[HSE06] O vacancy holding one H in amorphous In-Ti oxide (In:Ti = 5:1) (remark: a learned potential made the glass; not checked against measurements): SD over sites of the vacancy-filling reaction energy per H atom, H2 gas as source, charge 0 before and +1 after filling, E_F = E_CBM = 0.42 eV, SD over sites of the vacancy-filling reaction energy per H atom, H2 gas as source, charge +2 before and +1 after filling, E_F = E_CBM = 0.55 eV